Computed values

At the DFT (r2SCAN) level, Hf2Pd2Zn3 [C2/m] shows a states at Fermi level with spin-orbit coupling of 0.42 per eV per atom.